amorphous InGaZnO4 of low density (5.24 g/cm³), In atom (bonded to 6 O at 2.05 to 2.61 Å), defect-free, quenched sample 8
functional: LAK on r2SCAN geometries
remark: such values missed their lab check, which had only other elements; a learned potential made the glass
quadrupole coupling constant C_Q of ¹¹⁵In: -209 MHz